Calculated properties

a-InGaZnO4, In atom (bonded to 6 O; 3.82 Å from the defect) at an O vacancy holding two H (charge 0; as two H on metals; the missing O was bonded to 1 In, 1 Ga and 1 Zn; nearest metals Ga at 1.9 Å, Zn at 2.3 Å, In at 2.5 Å, Ga at 2.8 Å and Ga at 3.1 Å) by DFT (r2SCAN) (remark: such values missed their lab check, which had only other elements; a learned potential made the glass; includes a lasting rearrangement of the glass) -> nuclear quadrupole interaction constant C_Q(¹¹⁵In) -118 MHz, electric field gradient asymmetry parameter 0.37